Crystal & Space group & System & Method & Remark & Result \\
\hline
LiSi2As3 & Imm2 & on the lattice of LiSi2P3 & DFT (PBEsol) & - & density of states within about 0.2 eV of the Fermi level 0.068 states/eV per atom \\
TaNbAsP & Imm2 & - & r2SCAN meta-GGA & - & density of states within about 0.2 eV of the Fermi level 0.130 states/eV per atom; resistivity times mean free path, ρλ (mean over directions) 104.0 10⁻¹⁶ Ω m² \\
Y$_{3}$AlN (yttrium aluminum nitride) & Pm$\bar{3}$m, No. 221 & (111) plane strained biaxially by +1.6%, remaining dimensions unchanged & TM & - & density of states within about 0.2 eV of the Fermi level 0.423 states/eV per atom; energy relative to the unstrained cell 7.498 meV/atom; mean in-plane stress, positive in tension 3.487 GPa \\
Au2GaSb & R-3m & - & r2SCAN meta-GGA & - & density of states within about 0.2 eV of the Fermi level 0.429 states/eV per atom; mean Fermi velocity 11.44 10⁵ m/s; Drude plasma energy (mean over directions) 9.024 eV; Drude plasma energy (in the basal plane) 8.609 eV; Drude plasma energy (along c) 9.801 eV; resistivity times mean free path, ρλ (mean over directions) 7.850 10⁻¹⁶ Ω m² \\
Cu-Ag-Al compound Cu$_{3}$Ag$_{3}$Al$_{2}$ & P$\bar{6}$2m, No. 189 & - & DFT (PBEsol) & - & density of states within about 0.2 eV of the Fermi level 0.230 states/eV per atom; shear modulus (Hill average) 57.43 GPa; Young's modulus (Hill average) 149.9 GPa; elastic constant C11 206.1 GPa; elastic constant C12 89.56 GPa; elastic constant C13 88.31 GPa \\
BaAuSn & P-6m2 & - & DFT (PBEsol) & - & density of states within about 0.2 eV of the Fermi level 0.511 states/eV per atom; mean Fermi velocity 4.798 10⁵ m/s; shear modulus (Hill average) 19.13 GPa; Young's modulus (Hill average) 49.78 GPa; elastic constant C11 99.31 GPa; elastic constant C12 46.51 GPa \\
Zr-V-Al compound ZrVAl$_{2}$ & P4/mmm, No. 123 & at the lattice parameters of TiVAl$_{2}$ & WC & - & density of states within about 0.2 eV of the Fermi level 0.611 states/eV per atom; mean Fermi velocity 4.059 10⁵ m/s \\
Mo-Ti-Mn compound Mo$_{2}$Ti$_{3}$Mn & R$\bar{3}$m, No. 166 & - & HSEsol & doubtful: the k-mesh, or the interpolation on it, may be too coarse & density of states within about 0.2 eV of the Fermi level 0.599 states/eV per atom \\